Calculations on CrCu2ScN [P4/mmm] with hybrid DFT (HSE06) (remark: doubtful) yield a heat of formation of 0.13 eV atom⁻¹. Calculations on tetragonal ZnPdPtHf [I-4m2, No. 119] with hybrid DFT (HSE06) (remark: doubtful: it includes the strain energy of another functional's geometry) yield a heat of formation of -0.95 eV atom⁻¹. With DFT (PBEsol), we obtain for ZrPdNiGe [F-43m] a calculated VBM–CBM gap of 0.00 eV. With DFT (r2SCAN), we obtain for trigonal WTa<sub>2</sub>SiC<sub>4</sub> [P3m1, No. 156] a unit-cell parameter a of 3.251 Å, a cell length c of 11.22 Å, a mass density of 10.05 g/cm3, an average nearest-neighbor distance of 1.977 Å, a minimum first-shell coordination distance d<sub>min</sub> of C of 1.906 Å and a longest C bond length in the first coordination shell of 2.162 Å. With PBEsol+D4, we obtain for orthorhombic AlGaNP [Pmn2<sub>1</sub>, No. 31] a mean atomic volume of 14.9 Å³/atom. With DFT (PBEsol), we obtain for tetragonal VZrHf<sub>2</sub>N<sub>4</sub> [P4mm, No. 99] (on the lattice of Hf2ZrTiN4) a magnetic moment per atom of 0.15 μB per atom. With DFT (PBEsol), we obtain for cubic ordered HgTe<sub>0.75</sub>S<sub>0.25</sub> [P-43m, No. 215] a bulk elastic modulus of 45 GPa. Calculations on cubic BiAu<sub>4</sub>Ba<sub>4</sub>Sb<sub>3</sub> [P-43m, No. 215] with SG4 yield a mean atomic volume of 30.9 Å³/atom. With rev-vdW-DF2, we obtain for tetragonal GaPdZr<sub>2</sub> [P4/mmm, No. 123] (remark: doubtful) an average electron speed at the Fermi level of 3.328 10⁵ m/s. With PET-MAD-S 1.6 (machine-learned potential), we obtain for monoclinic Ag<sub>2</sub>CuAu<sub>3</sub> [C2/m, No. 12] (+3% uniaxial strain along [010]) a lowest zone-centre optic mode frequency (negative when imaginary) of 57.72 1/cm. With WC, we obtain for hexagonal Sc<sub>2</sub>AgRbS<sub>4</sub> [P-6m2, No. 187] (on the lattice of RbKSc2S4) a calculated minimum vertical band gap of 1.871 eV. With MACE-MPA-0 (machine-learned potential), we obtain for orthorhombic TiLuNO<sub>2</sub> [I2<sub>1</sub>2<sub>1</sub>2<sub>1</sub>, No. 24] (remark: without LO-TO splitting) a maximum zone-center phonon frequency (no LO-TO splitting) of 773 1/cm.